Calculated properties

With r²SCAN, we obtain for BiGeTe (P4/nmm) (wavelength: 250, thickness: 10) a yellowness (b*) of 0.00, a C*ab of 1, a solar absorptance of a flat surface of 29 %, a light transmittance τv of a layer of thickness 10 nm under daylight illumination of 15 %, a width of the photon-energy range with indefinite permittivity of 0.00 eV and a variation of reflectance R with polarisation at 250 nm of 8 points.
Calculations on ordered Na₀.₅Li₀.₅In (F4̄3m) (wavelength: 633, thickness: 10) with GGA-PBE yield a yellowness (b*) of -3, a C*ab of 3, a solar absorptance of a flat surface of 32 %, a visible light transmittance of a 10 nm thick film of 12 % and a width of the photon-energy range with indefinite permittivity of 0.00 eV.
Calculations on MgHfRh2 (Fm-3m) (wavelength: 633, thickness: 10) with GGA-PBEsol yield a yellowness (b*) of -7, a C*ab of 8, a solar absorptance of a flat surface of 41 %, a light transmittance τv of a layer of thickness 10 nm under daylight illumination of 44 %, a width of the photon-energy range with indefinite permittivity of 0.00 eV and a variation of reflectance R with polarisation at 633 nm of 0 points.
With GGA-PBEsol, we obtain for CaMgAg (Pnma) (wavelength: 350, thickness: 10) a yellowness (b*) of 4, a C*ab of 4, a solar absorptance of a flat surface of 21 %, a light transmittance τv of a layer of thickness 10 nm under daylight illumination of 43 %, a width of the photon-energy range with indefinite permittivity of 0.00 eV and a variation of reflectance R with polarisation at 350 nm of 11 points.
Calculations on Sr₂Mg₇P (P3̄) (wavelength: 850, thickness: 10) with r²SCAN yield a yellowness (b*) of 2, a C*ab of 3, a solar absorptance of a flat surface of 20 %, a light transmittance τv of a layer of thickness 10 nm under daylight illumination of 26 %, a width of the photon-energy range with indefinite permittivity of 0.34 eV and a variation of reflectance R with polarisation at 850 nm of 16 points.
With GGA-PBEsol, we obtain for Sr₂ThS₃ (P3̄m1) (wavelength: 633, thickness: 200) a yellowness (b*) of -7, a C*ab of 13, a solar absorptance of a flat surface of 60 %, a light transmittance τv of a layer of thickness 200 nm under daylight illumination of 6 %, a width of the photon-energy range with indefinite permittivity of 0.40 eV and a variation of reflectance R with polarisation at 633 nm of 21 points.
Calculations on TiAl3-type TaGa₃ (wavelength: 633, thickness: 10) with GGA-PBE yield a yellowness (b*) of -5, a C*ab of 5, a solar absorptance of a flat surface of 44 %, a visible light transmittance of a 10 nm thick film of 10 % and a width of the photon-energy range with indefinite permittivity of 0.00 eV.
With r²SCAN, we obtain for SrBi3 (I4/mmm) (wavelength: 555, thickness: 10) a yellowness (b*) of -1, a C*ab of 1, a solar absorptance of a flat surface of 27 %, a light transmittance τv of a layer of thickness 10 nm under daylight illumination of 22 %, a width of the photon-energy range with indefinite permittivity of 0.00 eV and a variation of reflectance R with polarisation at 555 nm of 11 points.
With GGA-PBEsol, we obtain for CaAgCd (Pnma) (wavelength: 350, thickness: 10) a yellowness (b*) of 3, a C*ab of 4, a solar absorptance of a flat surface of 27 %, a light transmittance τv of a layer of thickness 10 nm under daylight illumination of 35 %, a width of the photon-energy range with indefinite permittivity of 0.00 eV and a variation of reflectance R with polarisation at 350 nm of 3 points.
Calculations on Sr2Zn3 (Immm) (wavelength: 555, thickness: 10) with GGA-PBEsol yield a yellowness (b*) of 11, a C*ab of 11, a solar absorptance of a flat surface of 34 %, a light transmittance τv of a layer of thickness 10 nm under daylight illumination of 37 %, a width of the photon-energy range with indefinite permittivity of 0.00 eV and a variation of reflectance R with polarisation at 555 nm of 27 points.
Calculations on Li2BaPt3P3 (P-6m2) (wavelength: 532, thickness: 10) with GGA-PBEsol yield a yellowness (b*) of 10, a C*ab of 11, a solar absorptance of a flat surface of 43 %, a light transmittance τv of a layer of thickness 10 nm under daylight illumination of 34 %, a width of the photon-energy range with indefinite permittivity of 0.00 eV and a variation of reflectance R with polarisation at 532 nm of 9 points.
Calculations on TiIrSn₄ (P4/nbm) (wavelength: 633, thickness: 10) with GGA-PBEsol yield a yellowness (b*) of -1, a C*ab of 2, a solar absorptance of a flat surface of 42 %, a light transmittance τv of a layer of thickness 10 nm under daylight illumination of 15 %, a width of the photon-energy range with indefinite permittivity of 0.00 eV and a variation of reflectance R with polarisation at 633 nm of 5 points.
Calculations on Ag3O4 (P21/c) (wavelength: 555, thickness: 200) with r²SCAN yield a yellowness (b*) of -8, a C*ab of 8, a solar absorptance of a flat surface of 63 %, a light transmittance τv of a layer of thickness 200 nm under daylight illumination of 0.0 %, a width of the photon-energy range with indefinite permittivity of 0.00 eV and a variation of reflectance R with polarisation at 555 nm of 12 points.
With GGA-PBEsol, we obtain for MgPd2In (Fm-3m) (wavelength: 633, thickness: 10) a yellowness (b*) of 24, a C*ab of 26, a solar absorptance of a flat surface of 26 %, a light transmittance τv of a layer of thickness 10 nm under daylight illumination of 59 %, a width of the photon-energy range with indefinite permittivity of 0.00 eV and a variation of reflectance R with polarisation at 633 nm of 0 points.
Calculations on ScNi (Pm-3m) (wavelength: 555, thickness: 10) with GGA-PBEsol yield a yellowness (b*) of -3, a C*ab of 3, a solar absorptance of a flat surface of 42 %, a light transmittance τv of a layer of thickness 10 nm under daylight illumination of 41 %, a width of the photon-energy range with indefinite permittivity of 0.00 eV and a variation of reflectance R with polarisation at 555 nm of 0 points.
Calculations on sodium auride (P6₃/mmc) (wavelength: 633, thickness: 10) with GGA-PBEsol yield a yellowness (b*) of 15, a C*ab of 15, a solar absorptance of a flat surface of 29 %, a light transmittance τv of a layer of thickness 10 nm under daylight illumination of 54 %, a width of the photon-energy range with indefinite permittivity of 0.09 eV and a variation of reflectance R with polarisation at 633 nm of 52 points.